Computed values

Crystal; System; Functional; Remark; Result
bare TiSi2 (C54) (001); "reaction MoO2Cl2 → MoOCl2* + O* at a full inhibitor layer of 3-hexyne (bound by hexyne → C6H9* + H*; 2.6 per nm²), lateral cell area: 1.57 nm²"; optB88-vdW//r2SCAN+rVV10; "not checked against measurements; the slab has a lower form"; reaction energy (from the separated reactants to the adsorbed products) -2.09 eV
reaction chain-C6* → CCCCC* + C* on Ni-terminated δ-Ni2Si(100) (axes b < a < c); chain-C6: a chain of bare carbon atoms; r2SCAN+rVV10//rev-vdW-DF2; not checked against measurements; reaction energy (each species adsorbed separately) 0.78 eV